Computed values

* α-cristobalite SiO2 cut along the (101) plane and hydroxylated to 4.9 Q³ Si–OH groups per nm², etch step (*O)Si(CH3)3 + H2O(g) → *OH + Si(CH3)3(OH)(g) (H2O breaking the last Si-O back bond), cell area 1.63 nm²: HSE06-D3(BJ)//r2SCAN+rVV10 with a ωB97M-V cluster correction (remark: r2SCAN+rVV10 missed its lab check on barriers) reaction barrier measured from the adsorbed initial state 1.76 eV, energy of the transition state with respect to the infinitely separated reactants 1.13 eV, transition-state energy relative to the adsorbed products 1.55 eV